a Si dangling bond (backed by three N) near the interface of Si3N4 on the polar faces of Al0.25Ga0.75N, 1.0 Å into the amorphous Si3N4 from interface 2, the N face, (000-1), of Al0.25Ga0.75N against Si3N4, total charge 0, reaction: Si• + H2 → Si-H + H by HISS (remark: one path at one site in one model; not checked against measurements) -> initial-state energy relative to the isolated neutral dangling bond and gas-phase H2 0.13 eV, transition-state energy relative to the isolated neutral dangling bond and gas-phase H2 0.71 eV, ΔE(∞), reactants and products each at infinite separation 0.50 eV